{"formula": "ZrTiO4", "sg": "I41/a, #88", "xc": "DFT-r2SCAN", "average Bader volume of Zr [Å³]": 9.7, "average Bader volume of Ti [Å³]": 7.3, "average Bader volume of O [Å³]": 11.9}
{"formula": "Mn2IrGa", "sg": "P4/mmm, #123", "xc": "DFT-r2SCAN", "average Bader volume of Mn [Å³]": 11.3, "average Bader volume of Ir [Å³]": 20.6, "average Bader volume of Ga [Å³]": 12.9}
{"formula": "LiPu2Cl8", "sg": "C2/m, #12", "xc": "r²SCAN+rVV10", "average Bader volume of Li [Å³]": 3.7, "average Bader volume of Pu [Å³]": 18.5, "average Bader volume of Cl [Å³]": 28.2}
{"formula": "Sc3ZnN", "sg": "Cmmm, #65", "xc": "DFT-r2SCAN", "average Bader volume of Sc [Å³]": 12.9, "average Bader volume of Zn [Å³]": 32.0, "average Bader volume of N [Å³]": 14.3}
{"formula": "Fr2H2Po", "sg": "C2/c, #15", "xc": "r²SCAN+rVV10", "average Bader volume of Fr [Å³]": 49.0, "average Bader volume of H [Å³]": 11.7, "average Bader volume of Po [Å³]": 68.8}
{"formula": "BaLaMnSnO6", "sg": "Cm", "xc": "r²SCAN+U", "average Bader volume of Ba [Å³]": 20.7, "average Bader volume of La [Å³]": 18.6, "average Bader volume of Mn [Å³]": 7.9, "average Bader volume of Sn [Å³]": 9.6, "average Bader volume of O [Å³]": 12.7}
{"formula": "Sr2CaIr", "sg": "Pnma", "xc": "DFT-r2SCAN", "average Bader volume of Sr [Å³]": 25.7, "average Bader volume of Ca [Å³]": 25.7, "average Bader volume of Ir [Å³]": 57.4}
{"formula": "Sc3Bi2As", "sg": "Fddd, #70", "xc": "r²SCAN+rVV10", "average Bader volume of Sc [Å³]": 12.1, "average Bader volume of Bi [Å³]": 38.8, "average Bader volume of As [Å³]": 32.8}
{"formula": "Ba2NpHfO6", "sg": "C2/m, #12", "xc": "r²SCAN+U", "average Bader volume of Ba [Å³]": 23.3, "average Bader volume of Np [Å³]": 15.9, "average Bader volume of Hf [Å³]": 9.9, "average Bader volume of O [Å³]": 14.3}
{"formula": "CaSiB", "sg": "P-6m2, #187", "xc": "DFT-r2SCAN", "average Bader volume of Ca [Å³]": 13.2, "average Bader volume of Si [Å³]": 14.9, "average Bader volume of B [Å³]": 19.5}
{"formula": "AuCr3O8", "sg": "C2/m, #12", "xc": "r²SCAN+U", "average Bader volume of Au [Å³]": 27.4, "average Bader volume of Cr [Å³]": 7.4, "average Bader volume of O [Å³]": 15.3}
{"formula": "Zn2MnBr6", "sg": "Ibam, #72", "xc": "r²SCAN+U+rVV10", "average Bader volume of Zn [Å³]": 13.6, "average Bader volume of Mn [Å³]": 14.7, "average Bader volume of Br [Å³]": 38.5}
{"formula": "Bi2CuO3(SO4)", "sg": "C2/c, #15", "xc": "r²SCAN+U", "average Bader volume of Bi [Å³]": 19.4, "average Bader volume of Cu [Å³]": 9.6, "average Bader volume of S [Å³]": 3.5, "average Bader volume of O [Å³]": 14.1}
{"formula": "CaTi2Rh2", "sg": "I4/mmm, #139", "xc": "DFT-r2SCAN", "average Bader volume of Ca [Å³]": 14.0, "average Bader volume of Ti [Å³]": 11.9, "average Bader volume of Rh [Å³]": 29.3}
{"formula": "Rb3Pt2O4", "sg": "Cmcm, #63", "xc": "DFT-r2SCAN", "average Bader volume of Rb [Å³]": 25.9, "average Bader volume of Pt [Å³]": 22.1, "average Bader volume of O [Å³]": 14.1}
{"formula": "Sc3Zr3FeSb2", "sg": "P-62m, #189", "xc": "DFT-r2SCAN", "average Bader volume of Sc [Å³]": 12.6, "average Bader volume of Zr [Å³]": 20.4, "average Bader volume of Fe [Å³]": 27.9, "average Bader volume of Sb [Å³]": 33.3}
{"formula": "MgIr2Zn", "sg": "C2/m, #12", "xc": "DFT-r2SCAN", "average Bader volume of Mg [Å³]": 5.1, "average Bader volume of Ir [Å³]": 20.2, "average Bader volume of Zn [Å³]": 12.3}
{"formula": "La6FeBi2", "sg": "Fm-3m, #225", "xc": "r²SCAN+rVV10", "average Bader volume of La [Å³]": 27.6, "average Bader volume of Fe [Å³]": 19.0, "average Bader volume of Bi [Å³]": 45.5}
{"formula": "Ag2Pt(NH3)4(C2O4)2", "sg": "P21/c, #14", "xc": "r²SCAN+rVV10", "average Bader volume of Ag [Å³]": 24.3, "average Bader volume of Pt [Å³]": 19.6, "average Bader volume of C [Å³]": 4.8, "average Bader volume of O [Å³]": 14.9, "average Bader volume of N [Å³]": 15.0, "average Bader volume of H [Å³]": 3.2}
{"formula": "Fe3PdSb8", "sg": "P2/m, #10", "xc": "DFT-r2SCAN", "average Bader volume of Fe [Å³]": 13.3, "average Bader volume of Pd [Å³]": 19.1, "average Bader volume of Sb [Å³]": 24.7}
{"formula": "BaSr2CuF8", "sg": "P-1, #2", "xc": "r²SCAN+U", "average Bader volume of Ba [Å³]": 23.5, "average Bader volume of Sr [Å³]": 16.9, "average Bader volume of Cu [Å³]": 11.5, "average Bader volume of F [Å³]": 15.7}
{"formula": "La2Sn5Ge", "sg": "I4mm, #107", "xc": "DFT-r2SCAN", "average Bader volume of La [Å³]": 23.0, "average Bader volume of Sn [Å³]": 28.8, "average Bader volume of Ge [Å³]": 26.6}
{"formula": "C14H18F6N2O2", "sg": "P-1, #2", "xc": "r²SCAN+rVV10", "average Bader volume of C [Å³]": 6.7, "average Bader volume of H [Å³]": 6.4, "average Bader volume of O [Å³]": 17.2, "average Bader volume of N [Å³]": 10.8, "average Bader volume of F [Å³]": 14.6}
{"formula": "Hf2V2Ru", "sg": "I4/mmm, #139", "xc": "DFT-r2SCAN", "average Bader volume of Hf [Å³]": 15.1, "average Bader volume of V [Å³]": 16.4, "average Bader volume of Ru [Å³]": 22.0}